Computed values

crystal & system & theory & remark & result \\
\hline
H_i in the interfacial region of HfO2 on Ge(001) & 0.2 Å into the amorphous HfO2 from interface 1, the upper (001) face of Ge against HfO2, bonded to 1 O at charge +1, bonded to 1 O at charge -1 & HSE & one site in one model; the H stays a proton, with its electrons on the stack's own atoms; this method missed its lab check & isotropic Ge-73 hyperfine coupling constant of the atom with the largest spin density, charge state 0 -140.4 MHz \\
normal Ge–Ge bond carrying 2 additional H atoms close to the interface of GeO2 on Ge(001) & Ge side of interface 1, d = 1.1 Å & HSE & one site in one model; the passivant doesn't stay bonded at the defect; its depth differs with its charge; this method missed its lab check & isotropic Ge-73 hyperfine coupling constant of the atom with the largest spin density, charge state +1 -389.1 MHz \\
a Ge dangling bond (backed by two Si and one Ge) with N in place of the Ge near the interface of SiO2 on relaxed Si0.75Ge0.25(001) & 0.9 Å into the Si0.75Ge0.25 from interface 1 & HSE & one site in one model; this method missed its lab check & isotropic Ge-73 hyperfine coupling constant of the atom with the largest spin density, charge state -1 -280.6 MHz \\
germanium interstitial (Ge_i) in the vicinity of the interface between HfO2/SiO2 and Si0.75Ge0.25(001) coherently strained to silicon & 0.3 Å into the Si0.75Ge0.25 from interface 4, the lower (001) face of Si0.75Ge0.25 against SiO2, bonded to 3 Ge + 2 Si at charge +2, bonded to 1 Ge + 1 H + 1 Si at charge -1 & HSE & one site in one model; this method missed its lab check & isotropic Ge-73 hyperfine coupling constant of the atom with the largest spin density, charge state +1 16.5 MHz \\
interstitial H near the SiO2/Si0.5Ge0.5(001) interface, with Si0.5Ge0.5 strained to match Si & site in a-SiO2 at 1.1 Å from interface no. 2, coordinated by 2 Si in the +1 state and by 1 Si in the -1 state & HSE & one site in one model; its rebonding leaves an atom further out short of a bond; this method missed its lab check & isotropic Ge-73 hyperfine coupling constant of the atom with the largest spin density, charge state 0 -97.4 MHz \\
interstitial H near the interface of SiO2 on relaxed Si0.25Ge0.75(001) & site 8.7 Å into the Si0.25Ge0.75 layer from interface 1, +1 charge state bonded to 1 Ge + 1 Si, -1 charge state bonded to 1 Si & HSE & one site in one model; this method missed its lab check & isotropic Ge-73 hyperfine coupling constant of the atom with the largest spin density, charge state 0 -69.4 MHz \\